Calculated properties

Within HSE06, the (100) surface of SnHg3Se4 (I-42m) (12.5 Å film) is found to have a calculated energy gap of 1.1 eV.
TaNb2W2Si10 (Fmmm, #69) was studied in r2SCAN, where its unit-cell parameter a equals 4.597 Å, its lattice parameter b equals 8.014 Å, its c-axis lattice parameter equals 22.96 Å, its calculated density equals 7.972 g cm⁻³, its average nearest-neighbor distance equals 2.641 Å and its min. internuclear distance equals 2.623 Å.
Within rMS-RPBEl, Ni substituting for N in PtN2 (Pa-3) (1 in 16) is found to have a calculated energy separation between the highest filled and lowest empty states of 0.179 eV.
Within optB88-vdW, an atomically thin sheet of Pt2SSe3 is found to have a calculated largest Eg near the Fermi energy of 1.300 eV and a calculated energy separation between the highest filled and lowest empty states of 1.300 eV.
Phosphorus on the selenium site (PSe) in Hf2SnS4Se2 (P-3m1, #164) (1 out of 8) was studied in DD-RSH-CAM (remark: doubtful), where its calculated largest Eg near the Fermi energy equals 0.497 eV, its total spin moment per cell equals 1 μ_B and its maximum site-projected spin moment equals 0.208 μ_B.
Within mBEEF, a sheet of SnInSbTe4 (R3m) (1 layer) (remark: doubtful: it includes the strain energy of another functional's geometry) is found to have a formation enthalpy of -0.2 eV per atom.
An atomically thin sheet of W2Se3Te (P2/m, #10) (2 layers thick) was studied in sX-LDA, where its EA equals 3.7 eV.
Within r2SCAN, the (100) surface of Mn2CoNi (I-4m2) (3.5 Å film) is found to have a surface energy σ of 1.6 J m-2.
Ta3NbMo4 (Im-3m, #229) was studied in LDA (remark: doubtful: it includes the strain energy of another functional's geometry), where its enthalpy of mixing ΔH_mix from the Im-3m end members Ta3Mo5 and Ta3Nb5 equals -47.90 meV per atom.
Within revTPSS, neutral interstitial cesium (Cs_i) in Cs2MgCrH6 (P-3m1, #164) (supercell size: 30 atoms) is found to have a total spin moment per cell of 5.008 μ_B and a maximum site-projected spin moment of 1.720 μ_B.
Y4TaN5 (I4, #79) was studied in PET-OMat-S (machine-learned potential) (remark: without LO-TO splitting), where its highest Γ-point phonon frequency equals 502 cm^-1.
Within PBEsol+D3, a (010)-oriented Hg5SeTe4 surface (Cm, #8) (thickness t = 9.1 Å) (remark: doubtful: the cells may differ in a second way, such as a distortion that only some of them made, so their differences needn't come from the stated change) is found to have an EA of 4.2 eV.
Within r2SCAN, the neutral hydrogen interstitial (H_i) in In5Al2As6Sb (Cm, #8) (supercell size: 28 atoms) is found to have a maximum host-atom displacement Δr_max of 0.480 Å.
Sc5Co2 (C2/c) was studied in r2SCAN, where its unit-cell parameter a equals 14.69 Å, its lattice parameter b equals 5.906 Å, its c-axis lattice parameter equals 6.378 Å, its calculated density equals 4.139 g cm⁻³, its average nearest-neighbor distance equals 2.489 Å and its conventional unit cell angle β equals 96.27 deg.
Cobalt on the ruthenium site (CoRu) (site 5 of 7) in Ru7Rh2Ni (P3m1, #156) (3.57% Co-doped) was studied in optB86b-vdW, where its electronic density of states near the Fermi level (within about 0.4 eV) equals 1.058 states/eV per atom.
Within HISS, a neutral Cr vacancy (4-fold site) in RbCrCl3 (P-1) (30-atom cell) (remark: not the ground state) is found to have a calculated energy separation between the highest filled and lowest empty states of 3.039 eV, a total spin moment per cell of 18 μ_B and a maximum site-projected spin moment of 3.618 μ_B.
a (001)-oriented SrCuMnTe3 surface (P21/m, #11) (thickness t = 9.0 Å) was studied in PBEsol, where its surface energy σ equals 0.3 J m-2.
Within HSE06, Ti3MoCo2Si3 (Amm2) is found to have an electronic density of states near the Fermi level (within about 0.4 eV) of 0.356 states/eV per atom.
Within HSE06, a (11-20)-oriented HgZn2Se2Te surface (P3m1, #156) (thickness t = 4.2 Å) is found to have an average nearest-neighbor distance of 2.460 Å, a z_max − z_min of the slab's atomic positions of 2.766 Å and a min. internuclear distance of 2.387 Å.
Pb5SSe3Te (I4mm, #107) was studied in PET-OMat-S (machine-learned potential), where its lowest Γ-point phonon frequency excluding acoustic modes (imaginary reported as negative) equals -52.82 cm^-1.
Within HSE06, a (001)-oriented Ti4Nb3 surface (I4/mmm, #139) (thickness t = 11.1 Å) is found to have a work function φ of 3.7 eV.
a (100)-oriented Pt2Au2Cu3 surface (P-1, #2) (thickness t = 8.1 Å) was studied in LDA (remark: doubtful: it includes the strain energy of another functional's geometry), where its surface energy σ equals 1.9 J m-2.
Hafnium on the zirconium site (HfZr) in Zr2PdAl (P4/mmm, #123) (1 out of 16) was studied in PET-MAD-S 1.6 (machine-learned potential) (remark: doubtful: it relaxed to a cell whose proportions differ from the given one's by over 8%), where its substitution energy equals 0.1 eV.
a (110)-oriented V2Mo surface (I4/mmm, #139) (thickness t = 12.8 Å) was studied in WC, where its work function φ equals 4.8 eV.
Rb2Ga2Se3S (P1) was studied in r2SCAN-L, where its formation enthalpy equals -1.1 eV per atom.
RbAlSbH (R3m, #160) was studied in TASK, where its mh* (harmonic average over directions) equals 0.300 mₑ.
Within r2SCAN+D3(BJ), a neutral Sc vacancy (next to 11 H) in Sc4H11F (Cm) (32-atom cell, from the pure elements) is found to have a defect formation enthalpy ΔHf of 5.4 eV.
Ti3WCo2 (P4/mmm, #123) was studied in r2SCAN, where its unit-cell parameter a equals 3.043 Å, its c-axis lattice parameter equals 9.035 Å, its calculated density equals 8.841 g cm⁻³, its average nearest-neighbor distance equals 2.607 Å and its mean nearest-neighbour (NN) distance of titanium for a coordination number of 8 equals 2.627 Å.
a (110)-oriented MnFe2PtNi2 surface (P4mm, #99) (thickness t = 3.7 Å) was studied in N12 (remark: not the ground state; doubtful), where its spin polarisation of the electronic states near the Fermi level equals -51.80 %.
Within r2SCAN, chromium on the palladium site (CrPd) (site 2 of 2) in α-NbPd3 (1 out of 27) is found to have a unit-cell parameter a of 3.897 Å, a c-axis lattice parameter of 8.054 Å, an average of the 12 shortest interatomic distances from the doping site of 2.783 Å and a ΔV/V (per-atom volumes) of 0.153 %.
Within HSE06, the (100) surface of NaCuF3 (Pnma) (8.3 Å film) is found to have a calculated energy gap of 4.2 eV.
YCu2Ga2 (Fmmm, #69) was studied in PBEsol, where its electronic density of states near the Fermi level (within about 0.4 eV) equals 0.470 states/eV per atom.